First-principles data

1. CoS<sub>2</sub>Zn (P-4m2), temperature: 300: r²SCAN (remark: without scattering by spins) max. principal κ<sub>L</sub> (300 K, BTE, r2SCAN) 44.27 W/mK, Tr(κ<sub>L</sub>)/3 of the isotopically pure material at 300 K (BTE, r2SCAN functional) 46.68 W/mK, lattice thermal conductivity along the a axis at 300 K from the Boltzmann transport equation with r2SCAN 44.27 W/mK, b-axis lattice thermal conductivity at 300 K from the Boltzmann transport equation with r2SCAN 44.27 W/mK, lattice contribution to the c-axis thermal conductivity at 300 K from Boltzmann transport theory at the r2SCAN level 40.37 W/mK
2. HfSbTa<sub>2</sub> (Cmcm): r2SCAN+rVV10, with independent particles k<sub>film</sub>(193 nm) 2.65, Re(ñ) of the film at 193 nm 1.83, thickness needed to block 193 nm light to OD 3 40 nm
3. Cs<sub>2</sub>P<sub>2</sub>Pd (Cmcm), (010) surface plane: r2SCAN+rVV10 ionization energy 1.58 eV
4. zinc-blende SeZn (F-43m): HSE06 computed VBM–CBM gap 2.42 eV; vs experiment: band gap = 2.67 eV (zincblende)
5. AuP<sub>5</sub>S<sub>4</sub>Y<sub>10</sub> (P4/mmm), (110) surface plane: r²SCAN work function Φ 2.90 eV
6. O<sub>2</sub>SSc<sub>2</sub> (P6<sub>3</sub>/mmc), temperature: 300: Boltzmann equation in PET-MAD, on a structure that the potential relaxed and DFT didn't κ<sub>C</sub>/(κ<sub>P</sub> + κ<sub>C</sub>) at 300 K (phonon BTE, ML potential) 2.10 %, fraction of the scattering of heat-carrying phonons arising from four-phonon (4ph) processes at 300 K in a Boltzmann transport calculation with a machine learning interatomic potential (MLIP) 4.7 %, MLIP-BTE mean free path Λ<sub>50</sub> at 50% thermal conductivity accumulation at 300 K 18.1 nm, 300 K lattice thermal conductivity (LTC) along a from the Peierls–Boltzmann equation using a machine-learned potential 16.05 W/mK, lattice thermal conductivity κ<sub>b</sub> at 300 K from BTE calculations with an ML potential 16.05 W/mK, lattice thermal conductivity along the c axis at 300 K (BTE, MLIP) 9.84 W/mK
7. SrTa2Si4O14 (Cm), gap: HSE06, wavelength: 589, thickness: 500: r2SCAN with independent particles and HSE06's gap, where absorption reaches 1 per μm photon energy at which the absorption coefficient reaches 1 μm⁻¹ 5.56 eV
8. BaGeSr (Pnma), temperature: 300: HSE06 fractional four-phonon scattering rate Γ<sub>4</sub>/Γ<sub>tot</sub> of heat-carrying phonons at 300 K from the HSE06 Boltzmann transport equation (BTE) 12.7 %, thermal-conductivity-weighted median phonon mean free path at 300 K from HSE06 BTE calculations 7.8 nm
9. Li6YBi2Sb (R3m): HSE06+D3 total magnetic moment per atom 0.00 μB per atom
10. AlCo<sub>2</sub>Fe<sub>2</sub>Ni (P-3m1): r²SCAN highest magnetic moment on any atom 3.09 Bohr magnetons, volume magnetization μ<sub>0M</sub> 1.67 T, magnitude of the spin polarization at the Fermi level 65 %, min(E<sub>non</sub>-FM) − E<sub>FM</sub> 106 meV per magnetic atom
11. O<sub>9</sub>Te<sub>3</sub>W (P6<sub>3</sub>), (10-10) surface plane: r2SCAN+rVV10 surface formation energy 0.57 J m⁻²
12. Bi<sub>2</sub>LaPd<sub>2</sub>Sc (R3m), temperature: 300, bands: hse06, doping: 20: Boltzmann transport at a constant relaxation time (r2SCAN's bands fitted to HSE06's, with spin-orbit coupling) p-type Seebeck coefficient S (CRTA, p = 10²⁰ cm⁻³, T = 300 K) 63 μV/K, p-type conductivity mass at 300 K and a doping level of 10²⁰ cm⁻³ 0.33 m_e, N<sub>v</sub>*K* for holes (p = 10²⁰ cm⁻³, T = 300 K) 1.7, peak thermoelectric power factor (PF) for holes at 300 K with a constant relaxation time of 10 fs 4.3 μW/(cm K²), maximum p-type power factor along the best axis at 300 K (τ = 10 fs) 4.9 μW/(cm K²), peak σS² along the most favourable axis relative to σS² along the least favourable axis at equal p-type doping (300 K) 1.2
13. Mn4B4H (#25): r²SCAN volume 7.8 Å³/atom
14. HgSe<sub>2</sub>Zn (Pna2<sub>1</sub>): r²SCAN rigidity modulus 20 GPa, Young's modulus 54 GPa
15. NbWSi4N8 (Pmma): r²SCAN mass density 5.59 g/cm^3, cohesive energy E<sub>c</sub> 6.22 eV atom⁻¹, DOS at E<sub>F</sub> 0.14 per eV per atom
16. Na<sub>2</sub>OSbY (P4/mmm), (112) surface plane: r²SCAN surface formation energy 0.77 J m⁻²